Computed values

At the r2SCAN meta-GGA level, 30° Shockley partials in CdTe (F$\bar{4}$3m, No. 216) (Burgers vector 1/6⟨112⟩, line along ⟨110⟩, glide plane (111), core structure: shuffle set, without the glide set's core column, dipole array with cores 21 Å apart) (remark: not checked against measurements; the cell has little or no gap, so it may not be converged) shows a d$_{min}$(Cd-Te) at the Cd core of 2.72 Å and a d$_{max}$(Cd–Te) at the Cd core of 2.95 Å.
According to PBEsol on HSE06 geometries, a vacancy–hydrogen defect pair (Va$_\text{Si}$–H$_\text{i}$) in diamond cubic Si (Fd$\bar{3}$m, No. 227) (charge q = -1, electron spin 1, symmetry ≈ C_3v) (remark: such values missed their lab check; the ground state is unsure; not corrected for spin contamination) has a ZFS parameter D (spin-spin only) of 575 MHz and an absolute value of the rhombic ZFS parameter E (spin-spin part) of 0.00 MHz.
At the LAK ΔSCF on r2SCAN geometries level, an O atom (neighbours Zn at 1.96 Å (which has 4 O), Zn at 1.98 Å (4 O), In at 2.16 Å (5 O), In at 2.28 Å (6 O)) in amorphous oxide with a metal composition of In:Ga:Zn = 5:1:3 (melt-quench model no. 3, without defects) (remark: not checked against measurements; a learned potential made the glass) shows an O 1s XPS binding energy shift vs. the mean over O atoms in the defect-free film of 0.28 eV.
At the r2SCAN meta-GGA level, the Cu(111) (fcc)/RuSi(110) (CsCl-type) contact (bottom-up sequence, lattice matching 20:9 (surface cells), largest strain 1.1%, in-plane rotation of close-packed rows 14° per successive crystal) (remark: this method missed its lab check; an idealized interface) shows a work of adhesion between lower copper and upper RuSi of 2.56 J m⁻².
According to ωB97X-D3(BJ), gaseous NbCl5(AsH3)⁻ (doublet, anion of: (arsine)pentachloroniobium) has a minimum Nb–Cl distance between central atom and ligand of 2.346 Å, a longest Nb(center)–Cl(ligand) distance of 2.413 Å, an interatomic distance d(Nb-As) of 2.701 Å, a smallest As–Nb–Cl bond angle of 75 deg, a ∠(As–Nb–Cl)_max of 174 deg and a smallest angle subtended at niobium by two bonded chlorine atoms of 89 deg.
According to RPBE on r2SCAN+rVV10 geometries, single Li atom on free-standing ML 1H-MoS$_2$ with a pair of nearest-neighbour vacant S columns (remark: the same calculation in r2SCAN+rVV10 missed its lab check) has a depth of the deepest binding site below the free-atom energy (positive if bound) of 2.54 eV, a transition-state energy for penetration relative to the free atom of -0.06 eV, an energy change from an adatom on the pristine sheet to the most stable site of -1.13 eV and a transition-state energy for passing through the sheet, relative to an adatom on the pristine sheet of 1.35 eV.
At the r2SCAN+rVV10 level, the band of the O-H stretch of hydrogen-bonded OH bonded to two Al (the 2nd highest in wavenumber of 3 such; one mode per cell) at the reacting site after the step O-H* + SiMe3Cl → O-SiMe3* + HCl on hydroxylated α-Al$_2$O$_3$(0001) with a bridging OH density of 15.3 nm⁻² (1.4 nm² supercell) (remark: such values missed their lab check in r2SCAN+rVV10; the product may have lower forms; rough for a hydrogen-bonded group) shows an anharmonic frequency (Morse estimate) of 3570 cm-1.
At the optB88-vdW//r2SCAN+rVV10 level, the reaction MoO2Cl2 → MoO2Cl2* (in which the surface's O-Si bond parts) at a full inhibitor layer of butanethiol (bound by BuSH → C4H9S* + H*; 0.7 per nm²) on dehydrated amorphous SiO$_2$ with 1.4 free OH groups per nm² and strained, exposed Si atoms (1.45 nm² surface unit cell) (remark: not checked against measurements; one patch of a glass that a learned potential made; the slab has a lower form) shows a reaction energy with the products still adsorbed, referenced to the separated reactants of -1.43 eV.
According to ωB97X-D3(BJ), gaseous Ta(NtBu)(NEt2)3 (name: (tert-butylimido)tris(diethylamido)tantalum (TBTDET)) has a minimum Ta–N distance between central atom and ligand of 1.772 Å, a longest Ta(center)–N(ligand) distance of 2.012 Å, a smallest angle subtended at tantalum by two bonded nitrogen atoms of 107 deg and a widest N–Ta–N angle of 111 deg.
At the r2SCAN+rVV10 level, bis(ethylcyclopentadienyl)ruthenium adsorbed on a full inhibitor layer of trimethylamine (bound by NMe3 → C3H8N* + ½ H2; 3.2 per nm²), less one molecule per cell, on bare Ru(0001) (1.57 nm² cell) shows a nearest molecule-to-inhibitor H-H distance of 2.04 Å, an elevation of the precursor's Ru above the highest non-hydrogen atom of the undisturbed layer of 2.7 Å and a net charge of the adsorbed molecule by Bader charge analysis of -0.06 e.
At the LAK + Landauer transport level, an hcp-Ru/rock-salt-TiN/hcp-Ru stack with (0001) electrodes and an 7-atomic-layer, Ti-terminated TiN(111) barrier (lowest layer named first, shared in-plane supercell holding 9:7:9 surface cells, peak strain 1.6%, angle between close-packed rows across the lower interface 19°, across the upper 19°) (remark: the same calculation in r2SCAN missed its lab check on sharp joins of pure metals; an idealized interface) shows a specific resistance of 2.09 fΩ m², a mean electron reflection probability of 78.2 % and a Landauer conductance per unit cross-sectional area of 0.3745 ×10¹⁵ S/m².
At the ωB97M-V/C-PCM//B3LYP-D4 level, aqueous-phase Si–Br bond breaking induced by the OH⁻ ion in SiH(SiH$_3$)$_2$–Br (model cluster for halogen-etched silicon) (3 more waters included explicitly, 1 mol dm⁻³ etchant, proceeds directly with no adduct) (remark: this method missed its lab check) shows a complexation free energy at 25 °C (reactant complex minus separated reactants) of 36.7 kJ/mol and a Gibbs free energy of the product complex relative to the separated reactants at 25 °C of -105.9 kJ/mol.
At the r2SCAN meta-GGA level, an O atom (bonded to 1 Ga and 2 Zn; 1.53 Å from the defect) at interstitial H (charge -1; as a hydroxyl; nearest metals Zn at 2.4 Å, Ga at 2.5 Å, Zn at 2.6 Å, Ga at 2.7 Å and Zn at 2.7 Å) in amorphous oxide with a metal composition of In:Ga:Zn = 1:2:1 (remark: such values missed their lab check; a learned potential made the glass; it may ionize in a larger cell; metals trap two of the electrons, and in HSE06 such forms are almost never as stable as charge +1) shows a ¹⁷O quadrupole coupling constant (C_Q) of 4.72 MHz and a quadrupolar asymmetry of 0.35.
According to LAK on r2SCAN geometries, an O atom (neighbours Ga at 1.88 Å (which has 4 O), Ga at 1.95 Å (6 O), In at 2.08 Å (5 O); H at 2.21 Å; 2.21 Å from the defect) at an O vacancy holding two H (charge +1; as two H on metals; the missing O was bonded to 1 In and 3 Ga; nearest metals Ga at 2.1 Å, Ga at 2.3 Å, In at 2.3 Å, Ga at 2.9 Å and In at 3.6 Å) in a-In-Ga-O (cation ratio In:Ga = 1:5) (remark: a learned potential made the glass; the structure isn't a minimum in HSE06; this form is never the stable one in HSE06) has a ¹⁷O Fermi contact term of -35.4 MHz, a smallest-magnitude principal component of the oxygen-17 hyperfine interaction of -16.2 MHz, an oxygen-17 principal hyperfine parameter A of intermediate magnitude of -16.9 MHz and a principal ¹⁷O hyperfine coupling constant of largest magnitude of -73.1 MHz.
According to r2SCAN-D4//ωB97X-D3(BJ), the product complex of the gas-phase silylation Ta(N(CH3)2)5 + SiH4 → Ta(N(CH3)2)4(SiH3) + HN(CH3)2 (singlet spin state) (remark: not checked against measurements) has a relative enthalpy ΔH at 298 K (isolated reactants taken as zero) of 27.4 kJ/mol.
According to B3LYP-D4/C-PCM with no outer waters, aqueous [Ta(CH4N2O)(OH)5] (octahedral, singlet, ligand bound by 1 carbonyl O; ligand, in any protonation state: urea) has a bond length from Ta to the ligand's carbonyl O of 2.200 Å, a minimum Ta–OH bond distance of 1.948 Å and a longest Ta–OH bond length of 2.021 Å.
At the DFT (PBEsol) level, the band of the rock of NH2 bonded to Al (mixed with the Al-N stretch of NH2 bonded to Al; 4 modes per cell) at the reacting site before the step N-H* + Hf(NMe2)4 → N-Hf(NMe2)3* + HNMe2 on AlN(10$\bar{1}$0) with 1 ML NH$_2$ atop surface Al and 1 ML H atop surface N (one per site) (0.9 nm² supercell) (remark: not checked against measurements; less sure, as it couples to atoms that were held) shows an IR intensity per cell with the field normal to the surface of 57 km/mol.
At the scalar-relativistic r2SCAN level, a two-atom system of uncharged O and As in free space (for the lowest-energy unrestricted determinant found) shows a net unpaired electron count at an internuclear distance of 1 Å of 1, a net unpaired electron count at an internuclear distance of 1.1 Å of 1, a net unpaired electron count at an internuclear distance of 1.2 Å of 1, a net unpaired electron count at an internuclear distance of 1.3 Å of 1 and a net unpaired electron count at an internuclear distance of 1.4 Å of 1.
At the r2SCAN meta-GGA level, interstitial B in a stack of amorphous Al2O3 between Mo(110) electrodes (1.6 Å from the electrode's outer plane at interface 1, 8.9×10¹³ per cm²) (remark: one site in one model; includes a wider rearrangement of the stack; not checked against measurements) shows a formation energy at the electrode's Fermi level (against α-rhombohedral B) of -0.09 eV.
At the CCSD(T)//ωB97X-D3(BJ) level, the gas-phase proton-transfer reaction TaCl$_5$ + CH$_3$OH → Ta(CH$_3$O)Cl$_4$ + HCl (remark: the same calculation in ωB97M-V missed its lab check on transition metals' reaction enthalpies) shows an enthalpy of reaction at 298 K of -41.5 kJ/mol.
At the ωB97M-V/C-PCM//B3LYP-D4 level, wet-chemical Ge-Si bond oxidation in SiGe (Ge(SiH$_3$)(OH)$_2$-SiH$_3$ cluster) by aqueous H$_2$O$_2$ containing HCl (3 extra explicit H2O, preassociated etchant at 1 mol/L, multistep oxidation) (remark: this method missed its lab check; ωB97M-V's barriers for Ge and SiGe are far above those from measured etch rates) shows a largest free energy barrier at 25 °C measured from the reactants or any preceding minimum of 79.1 kJ/mol and a log10 of the Eyring rate constant per bond (s⁻¹) at 25 °C and 1 M preassociated etchant of -1.1.
At the DFT (PBEsol) level, cation–anion codoped Pca2₁ HfO$_2$ (Y on 12.5% of cation sites, F on 6.25% of anion sites) (zero external stress, random alloy modelled by one Hf$_{28}$Y$_4$O$_{60}$F$_4$ SQS) shows a direction-averaged clamped-strain static permittivity of 21.3, a clamped static relative permittivity along a (long axis) of 19.4, a constant-strain static dielectric constant, b-axis component of 22.5 and an ε$_{33}$^S (static, polar axis c) of 22.0.
At the HSE06 on r2SCAN geometries level, a Zn atom (with a share of the trapped electrons; neighbours O at 1.98, 2.01 and 2.04 Å; nearest metal Ga at 2.82 Å; 1.65 Å from the defect) at an O vacancy (charge 0; the missing O was bonded to 2 Ga and 1 Zn; nearest metals Ga at 1.6 Å, Zn at 1.6 Å, Ga at 1.7 Å, Zn at 3.1 Å and In at 3.3 Å) in amorphous InGaZnO$_4$ (remark: such values missed their lab check; a learned potential made the glass) shows a ⁶⁷Zn quadrupolar coupling constant C_Q of 19.2 MHz and a quadrupolar asymmetry of 0.56.
According to rev-vdW-DF2, SiHF$_3$ on CsCl-structured RuSi(110), mixed Ru/Si termination (remark: this method missed its lab check; a pose with a barely broken bond is lower; some starts fell apart, so it may be short-lived) has an energy of adsorption (negative = exothermic) of -0.20 eV and a formation energy referenced to gas-phase HF, SiH$_4$ and H$_2$ of -4.11 eV.
According to B3LYP-D4/C-PCM, the aqueous oxidation of the Si-Si bond of Si(SiH3)(CH3)(OH)-SiH3 (a cluster model of silicon with carbon) by HO2⁻ (explicit solvation by 3 extra waters, 1 molar etchant, oxidation in more than one elementary step) (remark: this method missed its lab check) has an increase in Gibbs energy at 25 °C across the pair of points setting the barrier in ωB97M-V of 50.9 kJ/mol.
At the r2SCAN+rVV10 level, one HF molecule in Si$_{32}$P$_4$O$_{74}$ supercell representing PSG with Si/P = 8 (min.-energy site, 1 cell, d(center–nearest atom) = 2.23 Å in pristine glass, min. contact d(H···O) = 1.48 Å) (remark: not checked against measurements; the glass is a bond-switching model) shows an E$_{sol}$ (vs. free gas, < 0 if bound) of -0.73 eV and a zero-point energy (ZPE) contribution to the energy of solution of 0.07 eV.
At the G0W0@r2SCAN + r2SCAN relaxation energies level, As on O's site in ferroelectric LiNbO3 (R3c) (remark: the host's gap is unsure; not converged with the cell's size; not checked against measurements) shows a transition level ε(+/-) measured from the VBM of 3.95 eV.
At the ωB97X-D3(BJ) level, gaseous Ti(NH3) (name: amminetitanium) shows a Hirshfeld charge on Ti of -0.21 e, a Hirshfeld charge on the NH3 ligand of 0.21 e, a Ti Hirshfeld spin population of 1.98 and a sum of Hirshfeld atomic spin populations over the NH3 ligand of 0.02.
At the r2SCAN+rVV10 level, ZrO$_2$ + 18.8 at.% Ge (cation basis), orthorhombic Pbca, antipolar (zero external stress, random alloy modelled by one Zr$_{26}$Ge$_6$O$_{64}$ SQS) shows an average Bader charge of Ge of 2.52 e, an average Bader charge of Zr of 2.69 e and an average Bader charge of O of -1.33 e.
According to r2SCAN meta-GGA, a Si dangling bond (backed by two Si and one Ge, a model of the Pb1 centre) near the interface of SiO2 on Si0.75Ge0.25(001) strained to Si (1.0 Å into the Si0.75Ge0.25 from interface 1, total charge 0, reaction: Si-H → bare Si + H in a nearby bond) (remark: one path at one site in one model; only H's modes are counted; the same calculation in HSE06 missed its lab check) has a ZPE correction to the forward barrier (H) of -0.063 eV, a ΔE$_{ZPE}$‡ (forward, D) of -0.044 eV, a ΔZPE of the reverse barrier with hydrogen of -0.061 eV, a change in reverse barrier height due to zero-point energy, D case of -0.043 eV, a ΔE$_{ZPE}$ (reaction, H) of -0.002 eV and a zero-point vibrational energy (ZPVE) correction to the energy of reaction, deuterium case of -0.001 eV.
At the RPBE//r2SCAN+rVV10 level, the reaction F(g) → F(surface) on initially bare W(110), after adsorbing 3.5 F per nm² (0.85 nm² cell) (remark: r2SCAN+rVV10 missed its lab check) shows an average ΔE of reaction over the coverage range from zero to the present coverage of -4.52 eV.
At the HSE06+rVV10 on r2SCAN+rVV10 geometries level, one V adatom on free-standing monolayer 1H-MoS$_2$ with a 21.8° pentagon-heptagon tilt boundary containing S-S bonds (remark: the same calculation in r2SCAN+rVV10 missed its lab check) shows a depth of the deepest binding site below the free-atom energy (positive if bound) of 6.56 eV, a transition-state energy for penetration relative to the free atom of -4.55 eV, an energy change from an adatom on the pristine sheet to the most stable site of -4.56 eV and a transition-state energy for passing through the sheet, relative to an adatom on the pristine sheet of -2.54 eV.